Computed values

[RPBE at r2SCAN's lattice] bixbyite Y2O3, N_O-V_Y associate, C1-symmetric defect with net charge -3: average distance between the defect N atom and 2 neighboring Y atoms = 2.221 angstrom